First-principles data

| Formula | Space group | System | Method | Remark | Result |
|---|---|---|---|---|---|
| Pb3SnSe4 | Cmmm, No. 65 | Bi substitutional on Pb (site 2 of 2), Bi doping level: 16.7% | r2SCAN meta-GGA | - | cell length b 12.27 angstrom; c-axis lattice parameter 4.323 angstrom; mean dopant–neighbour distance over the 6 closest atoms 3.019 angstrom; relative change in volume per atom -0.284 % |
| Ta5MoN6 | P31m, No. 157 | neutral N-site vacancy (next to 5 Ta), relative to the pure elements, supercell of 36 atoms | HSE06 hybrid DFT | doubtful: it includes the strain energy of another functional's geometry | formation energy 3.26 eV |
| W2TiMoSi4 | Pmm2, No. 25 | Zr substitutional on W (site 3 of 4), 1 in every 8 substituted | GGA-PBEsol | - | density of states within about 0.4 eV of the Fermi energy 0.511 states/eV per atom |
| MgScRhPd | F-43m | - | PET-MAD-S 1.6 (machine-learned potential) | - | bulk elastic modulus 116 GPa |
| TaNi4Al5 | P4/mmm, No. 123 | (110) surface, film thickness 8.0 Å | GGA-PBEsol | doubtful | density of states within about 0.2 eV of the Fermi energy 0.597 states/eV per atom |
| HfScNbB6 | P-6m2, No. 187 | - | HSE03 | - | calculated energy gap 0.00 eV |
| T2-Ta5B2Si | - | neutral interstitial B, 32-atom simulation cell | r2SCAN meta-GGA | doubtful: the result may have an error that comes from the set-up or the analysis | largest host-atom relaxation distance 1.547 angstrom |
| MgZn2O3 | Amm2, No. 38 | Cu substitutional on Zn (site 3 of 4), 1 in every 8 substituted | MS0 | doubtful: it includes the strain energy of another functional's geometry | substitution energy E_sub 1.64 eV |